Simulation summary

Al3Ga2N3As2 (C2)
functional: SCAN
remark: doubtful: it includes the strain energy of another functional's geometry
enthalpy of mixing ΔH_mix from the C2 end members Ga5N3As2 and Al5N3As2: 33.56 meV per atom

triclinic Al4GaN3As2 (P1)
functional: MS-PBEl
enthalpy of mixing ΔH_mix from the C2 end members Ga5N3As2 and Al5N3As2: 16.41 meV per atom

Al2Ga3N3As2 (C2)
functional: r²SCAN+D3(BJ)
remark: doubtful: it includes the strain energy of another functional's geometry
enthalpy of mixing ΔH_mix from the C2 end members Ga5N3As2 and Al5N3As2: 18.22 meV per atom